Computed values

DFT-r2SCAN gives Y<sub>2</sub>Ti<sub>2</sub>O<sub>5</sub>S<sub>2</sub> in I4/mmm, tetragonal an Y c-axis RMS displacement at 298 K of 0.078 Å, a square root of the mean-square displacement (MSD) of Y along an axis normal to c at 298 K of 0.063 Å, a Ti c-axis RMS displacement at 298 K of 0.065 Å, a square root of the mean-square displacement (MSD) of Ti along an axis normal to c at 298 K of 0.063 Å, an O c-axis RMS displacement at 298 K of 0.082 Å and a square root of the mean-square displacement (MSD) of O along an axis normal to c at 298 K of 0.083 Å.
r2SCAN+rVV10 gives Cu2CdSnTe2S2 in Fmm2 a S rms displacement from equilibrium along a, ⟨u_a²⟩^(1/2), at 298 K of 0.111 Å, an RMS atomic displacement (S, b axis, 298 K) of 0.113 Å and a S c-axis RMS displacement at 298 K of 0.110 Å.
r2SCAN+rVV10 predicts that Cd<sub>2</sub>Sn<sub>2</sub>Sb<sub>3</sub>As in C2, monoclinic has a Sb rms displacement from equilibrium along a, ⟨u_a²⟩^(1/2), at 298 K of 0.126 Å, an RMS atomic displacement (Sb, b axis, 298 K) of 0.121 Å, a Sb c-axis RMS displacement at 298 K of 0.120 Å, an As rms displacement from equilibrium along a, ⟨u_a²⟩^(1/2), at 298 K of 0.114 Å, an RMS atomic displacement (As, b axis, 298 K) of 0.118 Å and an As c-axis RMS displacement at 298 K of 0.119 Å.
r2SCAN+rVV10 predicts that Cu<sub>2</sub>CdGeTe<sub>3</sub>S in Cm, monoclinic has a S rms displacement from equilibrium along a, ⟨u_a²⟩^(1/2), at 298 K of 0.104 Å, an RMS atomic displacement (S, b axis, 298 K) of 0.109 Å and a S c-axis RMS displacement at 298 K of 0.100 Å.
r2SCAN+rVV10 predicts that Sn(SCN)<sub>2</sub> in P-1, triclinic has a Sn rms displacement from equilibrium along a, ⟨u_a²⟩^(1/2), at 298 K of 0.180 Å, an RMS atomic displacement (Sn, b axis, 298 K) of 0.147 Å, a Sn c-axis RMS displacement at 298 K of 0.178 Å, a C rms displacement from equilibrium along a, ⟨u_a²⟩^(1/2), at 298 K of 0.178 Å, an RMS atomic displacement (C, b axis, 298 K) of 0.138 Å and a C c-axis RMS displacement at 298 K of 0.161 Å.
DFT-r2SCAN predicts that Cu2ZnSiSe2S2 in C2 has a Si rms displacement from equilibrium along a, ⟨u_a²⟩^(1/2), at 298 K of 0.083 Å, an RMS atomic displacement (Si, b axis, 298 K) of 0.084 Å, a Si c-axis RMS displacement at 298 K of 0.084 Å, a Se rms displacement from equilibrium along a, ⟨u_a²⟩^(1/2), at 298 K of 0.092 Å, an RMS atomic displacement (Se, b axis, 298 K) of 0.091 Å and a Se c-axis RMS displacement at 298 K of 0.091 Å.
r2SCAN+rVV10 predicts that Cd<sub>2</sub>Sn<sub>2</sub>Sb<sub>3</sub>P in C2, monoclinic has a Cd rms displacement from equilibrium along a, ⟨u_a²⟩^(1/2), at 298 K of 0.148 Å, an RMS atomic displacement (Cd, b axis, 298 K) of 0.142 Å, a Cd c-axis RMS displacement at 298 K of 0.144 Å, a Sn rms displacement from equilibrium along a, ⟨u_a²⟩^(1/2), at 298 K of 0.111 Å, an RMS atomic displacement (Sn, b axis, 298 K) of 0.116 Å and a Sn c-axis RMS displacement at 298 K of 0.118 Å.
DFT-r2SCAN predicts that BaBiRuO6 in P312 has a Ba c-axis RMS displacement at 298 K of 0.085 Å, a square root of the mean-square displacement (MSD) of Ba along an axis normal to c at 298 K of 0.110 Å, a Bi c-axis RMS displacement at 298 K of 0.094 Å, a square root of the mean-square displacement (MSD) of Bi along an axis normal to c at 298 K of 0.073 Å, a Ru c-axis RMS displacement at 298 K of 0.094 Å and a square root of the mean-square displacement (MSD) of Ru along an axis normal to c at 298 K of 0.071 Å.
r2SCAN+rVV10 gives Cu<sub>2</sub>MnSnTe<sub>3</sub>S in Cm, monoclinic a Sn rms displacement from equilibrium along a, ⟨u_a²⟩^(1/2), at 298 K of 0.114 Å, an RMS atomic displacement (Sn, b axis, 298 K) of 0.110 Å, a Sn c-axis RMS displacement at 298 K of 0.107 Å, a Te rms displacement from equilibrium along a, ⟨u_a²⟩^(1/2), at 298 K of 0.114 Å, an RMS atomic displacement (Te, b axis, 298 K) of 0.111 Å and a Te c-axis RMS displacement at 298 K of 0.113 Å.
DFT-r2SCAN gives MgCd<sub>4</sub>O<sub>5</sub> (magnesium cadmium oxide) in I-4, tetragonal a Mg c-axis RMS displacement at 298 K of 0.094 Å, a square root of the mean-square displacement (MSD) of Mg along an axis normal to c at 298 K of 0.095 Å, a Cd c-axis RMS displacement at 298 K of 0.110 Å, a square root of the mean-square displacement (MSD) of Cd along an axis normal to c at 298 K of 0.111 Å, an O c-axis RMS displacement at 298 K of 0.105 Å and a square root of the mean-square displacement (MSD) of O along an axis normal to c at 298 K of 0.106 Å.
r2SCAN+rVV10 predicts that Zn<sub>2</sub>TeSe in P3m1, trigonal has a Zn c-axis RMS displacement at 298 K of 0.118 Å, a square root of the mean-square displacement (MSD) of Zn along an axis normal to c at 298 K of 0.122 Å, a Te c-axis RMS displacement at 298 K of 0.100 Å, a square root of the mean-square displacement (MSD) of Te along an axis normal to c at 298 K of 0.110 Å, a Se c-axis RMS displacement at 298 K of 0.101 Å and a square root of the mean-square displacement (MSD) of Se along an axis normal to c at 298 K of 0.103 Å.
r2SCAN+rVV10 predicts that MgInGaSe<sub>4</sub> (magnesium indium gallium selenide) in I-4, tetragonal has a Mg c-axis RMS displacement at 298 K of 0.132 Å, a square root of the mean-square displacement (MSD) of Mg along an axis normal to c at 298 K of 0.120 Å, an In c-axis RMS displacement at 298 K of 0.119 Å, a square root of the mean-square displacement (MSD) of In along an axis normal to c at 298 K of 0.114 Å, a Ga c-axis RMS displacement at 298 K of 0.105 Å and a square root of the mean-square displacement (MSD) of Ga along an axis normal to c at 298 K of 0.122 Å.
r2SCAN+rVV10 gives Ag<sub>2</sub>HgSiTe<sub>3</sub>Se in Cm, monoclinic an Ag rms displacement from equilibrium along a, ⟨u_a²⟩^(1/2), at 298 K of 0.190 Å, an RMS atomic displacement (Ag, b axis, 298 K) of 0.214 Å, an Ag c-axis RMS displacement at 298 K of 0.206 Å, a Hg rms displacement from equilibrium along a, ⟨u_a²⟩^(1/2), at 298 K of 0.212 Å, an RMS atomic displacement (Hg, b axis, 298 K) of 0.170 Å and a Hg c-axis RMS displacement at 298 K of 0.182 Å.
DFT-r2SCAN predicts that LaCoN<sub>3</sub> (lanthanum cobalt nitride) in P-1, triclinic has a N rms displacement from equilibrium along a, ⟨u_a²⟩^(1/2), at 298 K of 0.126 Å, an RMS atomic displacement (N, b axis, 298 K) of 0.104 Å and a N c-axis RMS displacement at 298 K of 0.105 Å.
r2SCAN+rVV10 gives CuMoTeO<sub>6</sub> in P2<sub>1</sub>2<sub>1</sub>2, orthorhombic a Te rms displacement from equilibrium along a, ⟨u_a²⟩^(1/2), at 298 K of 0.075 Å, an RMS atomic displacement (Te, b axis, 298 K) of 0.075 Å, a Te c-axis RMS displacement at 298 K of 0.077 Å, an O rms displacement from equilibrium along a, ⟨u_a²⟩^(1/2), at 298 K of 0.103 Å, an RMS atomic displacement (O, b axis, 298 K) of 0.100 Å and an O c-axis RMS displacement at 298 K of 0.112 Å.
r2SCAN+rVV10 predicts that AuSO<sub>4</sub> in P-1, triclinic has an Au rms displacement from equilibrium along a, ⟨u_a²⟩^(1/2), at 298 K of 0.118 Å, an RMS atomic displacement (Au, b axis, 298 K) of 0.133 Å, an Au c-axis RMS displacement at 298 K of 0.128 Å, a S rms displacement from equilibrium along a, ⟨u_a²⟩^(1/2), at 298 K of 0.107 Å, an RMS atomic displacement (S, b axis, 298 K) of 0.124 Å and a S c-axis RMS displacement at 298 K of 0.124 Å.
DFT-r2SCAN gives Cu2GaAlSe2S2 in C2 a Cu rms displacement from equilibrium along a, ⟨u_a²⟩^(1/2), at 298 K of 0.124 Å, an RMS atomic displacement (Cu, b axis, 298 K) of 0.123 Å, a Cu c-axis RMS displacement at 298 K of 0.120 Å, a Ga rms displacement from equilibrium along a, ⟨u_a²⟩^(1/2), at 298 K of 0.093 Å, an RMS atomic displacement (Ga, b axis, 298 K) of 0.092 Å and a Ga c-axis RMS displacement at 298 K of 0.094 Å.
DFT-r2SCAN gives CrO(SeO<sub>4</sub>) in P-1, triclinic a Cr rms displacement from equilibrium along a, ⟨u_a²⟩^(1/2), at 298 K of 0.072 Å, an RMS atomic displacement (Cr, b axis, 298 K) of 0.072 Å, a Cr c-axis RMS displacement at 298 K of 0.053 Å, a Se rms displacement from equilibrium along a, ⟨u_a²⟩^(1/2), at 298 K of 0.066 Å, an RMS atomic displacement (Se, b axis, 298 K) of 0.066 Å and a Se c-axis RMS displacement at 298 K of 0.066 Å.
r2SCAN+U gives CoV<sub>5</sub>O<sub>12</sub> (cobalt vanadium oxide) in P1, triclinic an O rms displacement from equilibrium along a, ⟨u_a²⟩^(1/2), at 298 K of 0.112 Å, an RMS atomic displacement (O, b axis, 298 K) of 0.118 Å and an O c-axis RMS displacement at 298 K of 0.119 Å.
r2SCAN+rVV10 gives Mg<sub>2</sub>MnTe<sub>3</sub> (magnesium manganese telluride) in Cc, monoclinic a Te rms displacement from equilibrium along a, ⟨u_a²⟩^(1/2), at 298 K of 0.132 Å, an RMS atomic displacement (Te, b axis, 298 K) of 0.131 Å and a Te c-axis RMS displacement at 298 K of 0.132 Å.
r2SCAN+rVV10 gives Ba<sub>2</sub>AlSbSe<sub>5</sub> in Cmc2<sub>1</sub>, orthorhombic a Ba rms displacement from equilibrium along a, ⟨u_a²⟩^(1/2), at 298 K of 0.094 Å, an RMS atomic displacement (Ba, b axis, 298 K) of 0.125 Å, a Ba c-axis RMS displacement at 298 K of 0.117 Å, an Al rms displacement from equilibrium along a, ⟨u_a²⟩^(1/2), at 298 K of 0.097 Å, an RMS atomic displacement (Al, b axis, 298 K) of 0.105 Å and an Al c-axis RMS displacement at 298 K of 0.113 Å.
r2SCAN+rVV10 predicts that BaAg2GeSe3S in P1 has a S rms displacement from equilibrium along a, ⟨u_a²⟩^(1/2), at 298 K of 0.103 Å, an RMS atomic displacement (S, b axis, 298 K) of 0.126 Å and a S c-axis RMS displacement at 298 K of 0.118 Å.
DFT-r2SCAN predicts that CuBeGaSe<sub>3</sub> (copper beryllium gallium selenide) in Cm, monoclinic has a Ga rms displacement from equilibrium along a, ⟨u_a²⟩^(1/2), at 298 K of 0.091 Å, an RMS atomic displacement (Ga, b axis, 298 K) of 0.094 Å, a Ga c-axis RMS displacement at 298 K of 0.094 Å, a Se rms displacement from equilibrium along a, ⟨u_a²⟩^(1/2), at 298 K of 0.086 Å, an RMS atomic displacement (Se, b axis, 298 K) of 0.090 Å and a Se c-axis RMS displacement at 298 K of 0.088 Å.
r2SCAN+rVV10 gives BaTaNbS6 in P3 a S c-axis RMS displacement at 298 K of 0.145 Å and a square root of the mean-square displacement (MSD) of S along an axis normal to c at 298 K of 0.126 Å.
DFT-r2SCAN predicts that SrGa<sub>2</sub>S<sub>4</sub> (strontium gallium sulfide) in I422, tetragonal has a Sr c-axis RMS displacement at 298 K of 0.136 Å, a square root of the mean-square displacement (MSD) of Sr along an axis normal to c at 298 K of 0.107 Å, a Ga c-axis RMS displacement at 298 K of 0.080 Å, a square root of the mean-square displacement (MSD) of Ga along an axis normal to c at 298 K of 0.108 Å, a S c-axis RMS displacement at 298 K of 0.096 Å and a square root of the mean-square displacement (MSD) of S along an axis normal to c at 298 K of 0.107 Å.
DFT-r2SCAN predicts that ZnGa<sub>2</sub>Se<sub>2</sub>S<sub>2</sub> in C2, monoclinic has a Zn rms displacement from equilibrium along a, ⟨u_a²⟩^(1/2), at 298 K of 0.105 Å, an RMS atomic displacement (Zn, b axis, 298 K) of 0.113 Å, a Zn c-axis RMS displacement at 298 K of 0.108 Å, a Ga rms displacement from equilibrium along a, ⟨u_a²⟩^(1/2), at 298 K of 0.096 Å, an RMS atomic displacement (Ga, b axis, 298 K) of 0.094 Å and a Ga c-axis RMS displacement at 298 K of 0.098 Å.
r2SCAN+rVV10 gives BSeF in P3m1, trigonal a B c-axis RMS displacement at 298 K of 0.140 Å, a square root of the mean-square displacement (MSD) of B along an axis normal to c at 298 K of 0.092 Å, a Se c-axis RMS displacement at 298 K of 0.153 Å, a square root of the mean-square displacement (MSD) of Se along an axis normal to c at 298 K of 0.075 Å, a F c-axis RMS displacement at 298 K of 0.138 Å and a square root of the mean-square displacement (MSD) of F along an axis normal to c at 298 K of 0.160 Å.
r2SCAN+rVV10 gives NbP<sub>2</sub>S<sub>6</sub> in P1, triclinic a Nb rms displacement from equilibrium along a, ⟨u_a²⟩^(1/2), at 298 K of 0.095 Å, an RMS atomic displacement (Nb, b axis, 298 K) of 0.088 Å, a Nb c-axis RMS displacement at 298 K of 0.111 Å, a P rms displacement from equilibrium along a, ⟨u_a²⟩^(1/2), at 298 K of 0.091 Å, an RMS atomic displacement (P, b axis, 298 K) of 0.093 Å and a P c-axis RMS displacement at 298 K of 0.099 Å.
r2SCAN+rVV10 gives In3AsP2 in Cc a P rms displacement from equilibrium along a, ⟨u_a²⟩^(1/2), at 298 K of 0.096 Å, an RMS atomic displacement (P, b axis, 298 K) of 0.096 Å and a P c-axis RMS displacement at 298 K of 0.096 Å.
DFT-r2SCAN gives Ga5P3Te2S in Pmm2 a Ga rms displacement from equilibrium along a, ⟨u_a²⟩^(1/2), at 298 K of 0.096 Å, an RMS atomic displacement (Ga, b axis, 298 K) of 0.090 Å, a Ga c-axis RMS displacement at 298 K of 0.097 Å, a P rms displacement from equilibrium along a, ⟨u_a²⟩^(1/2), at 298 K of 0.085 Å, an RMS atomic displacement (P, b axis, 298 K) of 0.085 Å and a P c-axis RMS displacement at 298 K of 0.087 Å.
DFT-r2SCAN predicts that Cu<sub>2</sub>ZnSiTeSe<sub>3</sub> in Cm, monoclinic has a Si rms displacement from equilibrium along a, ⟨u_a²⟩^(1/2), at 298 K of 0.089 Å, an RMS atomic displacement (Si, b axis, 298 K) of 0.092 Å, a Si c-axis RMS displacement at 298 K of 0.089 Å, a Te rms displacement from equilibrium along a, ⟨u_a²⟩^(1/2), at 298 K of 0.092 Å, an RMS atomic displacement (Te, b axis, 298 K) of 0.101 Å and a Te c-axis RMS displacement at 298 K of 0.098 Å.
r2SCAN+rVV10 predicts that NiMnTeS in R3m, rhombohedral has a S c-axis RMS displacement at 298 K of 0.110 Å and a square root of the mean-square displacement (MSD) of S along an axis normal to c at 298 K of 0.119 Å.